Computed values

YPt2GaSi (space group P4/nmm), (100) surface, 6.2 Å film
functional: r2SCAN
mean distance to the nearest neighbour: 2.543 Å
distance between the film's outermost nuclei: 4.459 Å
shortest distance between two atoms: 2.329 Å

SbTeBr (space group P3m1), freestanding sheet, 5 layers thick
functional: r²SCAN+D3(BJ)
mean distance to the nearest neighbour: 2.982 Å
height between the outermost atoms: 30.04 Å
mean spacing of the layers: 6.631 Å

TaCu5 (space group P4/mmm), (101) surface plane, 7.8 Å thick
functional: r2SCAN
mean distance to the nearest neighbour: 2.483 Å
distance between the film's outermost nuclei: 6.832 Å
shortest distance between two atoms: 2.431 Å

Mo2Si3Ge (space group Amm2), (010) surface plane, 4.6 Å thick
functional: r2SCAN
mean distance to the nearest neighbour: 2.515 Å
distance between the film's outermost nuclei: 2.782 Å
shortest distance between two atoms: 2.484 Å

IrIn2 (space group I4/mcm), (101) surface plane, 4.3 Å thick
functional: r2SCAN
mean distance to the nearest neighbour: 2.648 Å
distance between the film's outermost nuclei: 2.620 Å
shortest distance between two atoms: 2.598 Å

FeB4 (iron tetraboride) (space group P63/mmc), (10-10) surface plane, 9.9 Å thick
functional: r2SCAN
mean distance to the nearest neighbour: 1.760 Å
distance between the film's outermost nuclei: 8.255 Å
shortest distance between two atoms: 1.669 Å

chalcopyrite BeGeN2, (110) surface plane, 7.4 Å thick
functional: HSE06
mean distance to the nearest neighbour: 1.722 Å
distance between the film's outermost nuclei: 5.923 Å
shortest distance between two atoms: 1.612 Å

Zr8N3O2 (space group C2/m), (110) surface plane, 11.0 Å thick
functional: r2SCAN
mean distance to the nearest neighbour: 2.214 Å
distance between the film's outermost nuclei: 9.319 Å
shortest distance between two atoms: 2.139 Å

NiAgCu4 (space group P-3m1), (10-10) surface plane, 9.0 Å thick
functional: r2SCAN
mean distance to the nearest neighbour: 2.463 Å
distance between the film's outermost nuclei: 7.687 Å
shortest distance between two atoms: 2.410 Å

PtBiSb (space group P213), (001) surface plane, 13.2 Å thick
functional: r2SCAN
mean distance to the nearest neighbour: 2.677 Å
distance between the film's outermost nuclei: 11.49 Å
shortest distance between two atoms: 2.617 Å

GaO (space group Immm), (010) surface, 9.9 Å film
functional: HSE06
mean distance to the nearest neighbour: 1.925 Å
distance between the film's outermost nuclei: 7.903 Å
shortest distance between two atoms: 1.892 Å

V4MoIr5 (space group P4/mmm), (110) surface, 7.7 Å film
functional: r2SCAN
mean distance to the nearest neighbour: 2.552 Å
distance between the film's outermost nuclei: 5.708 Å
shortest distance between two atoms: 2.510 Å

Nb4B2SnGe (space group P-6m2), (11-20) surface, 8.2 Å film
functional: r2SCAN
mean distance to the nearest neighbour: 2.338 Å
distance between the film's outermost nuclei: 6.734 Å
shortest distance between two atoms: 2.167 Å

Mn2Ge (space group P-62m), (10-10) surface plane, 11.1 Å thick
functional: PBEsol
mean distance to the nearest neighbour: 2.419 Å
distance between the film's outermost nuclei: 9.327 Å
shortest distance between two atoms: 2.352 Å

WCo (space group R-3m), (10-10) surface plane, 6.2 Å thick
functional: r2SCAN
mean distance to the nearest neighbour: 2.441 Å
distance between the film's outermost nuclei: 4.643 Å
shortest distance between two atoms: 2.382 Å

TiV2NiSi2 (space group R-3m), (11-20) surface, 7.4 Å film
functional: r2SCAN
mean distance to the nearest neighbour: 2.348 Å
distance between the film's outermost nuclei: 6.701 Å
shortest distance between two atoms: 2.266 Å

SrScIn, (100) slab, ~7 Å thick, indexed on the ordered crystal's axes, outermost In replaced by Al
functional: PBEsol
mean distance to the nearest neighbour: 2.996 Å
height between the outermost atoms: 4.613 Å
distance from a replaced site to the nearest atom of the rest of the film: 2.752 Å

HfZr4N (space group P-1), (110) surface plane, 11.1 Å thick
functional: r2SCAN
mean distance to the nearest neighbour: 2.363 Å
distance between the film's outermost nuclei: 10.27 Å
shortest distance between two atoms: 2.138 Å

ZrTiSi4 (space group P-1), (010) surface plane, 10.0 Å thick
functional: r2SCAN
mean distance to the nearest neighbour: 2.473 Å
distance between the film's outermost nuclei: 9.146 Å
shortest distance between two atoms: 2.333 Å

WTi3Mo2C6 (space group C2/m), (100) surface, 9.2 Å film
functional: r2SCAN
mean distance to the nearest neighbour: 2.076 Å
distance between the film's outermost nuclei: 7.704 Å
shortest distance between two atoms: 2.008 Å

MnFe2CoPt2 (space group P4mm), (110) surface plane, 5.6 Å thick
functional: PBEsol
mean distance to the nearest neighbour: 2.505 Å
distance between the film's outermost nuclei: 4.041 Å
shortest distance between two atoms: 2.326 Å

Ta2VO6 (space group C2/m), (010) surface plane, 3.7 Å thick
functional: HSE06
mean distance to the nearest neighbour: 1.861 Å
distance between the film's outermost nuclei: 2.222 Å
shortest distance between two atoms: 1.801 Å

ZrTiC (space group C2/m), (110) surface plane, 12.2 Å thick
functional: r2SCAN
mean distance to the nearest neighbour: 2.132 Å
distance between the film's outermost nuclei: 11.30 Å
shortest distance between two atoms: 2.021 Å

BaCaZnAs2 (space group Cmc21), (110) surface plane, 8.4 Å thick
functional: PBEsol
mean distance to the nearest neighbour: 2.654 Å
distance between the film's outermost nuclei: 7.827 Å
shortest distance between two atoms: 2.377 Å

MgLaPt4Al2 (space group R-3m), (11-20) surface, 6.4 Å film
functional: r2SCAN
mean distance to the nearest neighbour: 2.597 Å
distance between the film's outermost nuclei: 5.145 Å
shortest distance between two atoms: 2.478 Å

KP (space group P212121), (100) surface, 9.0 Å film
functional: r2SCAN
mean distance to the nearest neighbour: 2.696 Å
distance between the film's outermost nuclei: 8.164 Å
shortest distance between two atoms: 2.116 Å

RuTlF6 (space group R-3m), (11-20) surface, 3.9 Å film
functional: HSE06
mean distance to the nearest neighbour: 1.984 Å
distance between the film's outermost nuclei: 2.581 Å
shortest distance between two atoms: 1.855 Å

Hf2ZrTiSe8 (space group P2/m), freestanding sheet, 2 layers thick
functional: HSE06+D3
mean distance to the nearest neighbour: 2.618 Å
height between the outermost atoms: 9.524 Å
mean spacing of the layers: 6.331 Å

Mg6AuGa (space group I4/mmm), (100) surface plane, 7.4 Å thick
functional: r2SCAN
mean distance to the nearest neighbour: 2.885 Å
distance between the film's outermost nuclei: 5.512 Å
shortest distance between two atoms: 2.770 Å

TiTa5 (space group P21/m), (001) surface plane, 16.0 Å thick
functional: r2SCAN
mean distance to the nearest neighbour: 2.743 Å
distance between the film's outermost nuclei: 14.49 Å
shortest distance between two atoms: 2.566 Å

Cs2IrOCl5 (space group Cmcm), (001) surface, 17.3 Å film
functional: HSE06
mean distance to the nearest neighbour: 2.491 Å
distance between the film's outermost nuclei: 16.36 Å
shortest distance between two atoms: 1.762 Å

MgHfNiCu (space group F-43m), (110) surface, 4.4 Å film
functional: r2SCAN
mean distance to the nearest neighbour: 2.503 Å
distance between the film's outermost nuclei: 2.724 Å
shortest distance between two atoms: 2.454 Å